Computed values

HSE06 run on tetragonal TaRhCoZn(100) [I4̄m2], slab thickness = 8.0 Å (remark: doubtful: it includes the strain energy of another functional's geometry) finished: γ_surf = 2.7 J/m²
PET-OMAD-S (machine-learned potential) run on TiNb7 [I4/mmm], (100) surface, 6.9 Å film finished: γ_surf = 2.0 J/m²
r2SCAN+D3(BJ)-ATM run on GaVO4 [C2/m], (001) surface, 18.6 Å film finished: γ_surf = 0.6 J/m²
r2SCAN run on monoclinic Sr₃In₄Ge₂(010) [C2/m], slab thickness = 9.2 Å finished: γ_surf = 0.7 J/m²